DFT results

## SnRb2Br2F4 (I4/mmm)
r²SCAN + spin-orbit coupling results
VB spin splitting: 0.00 meV
linear-in-k valence-band spin-splitting parameter: 0.00 eV Å
energy separation of the spin-split conduction bands: 0.00 meV
spin-splitting parameter α of the conduction band: 0.00 eV Å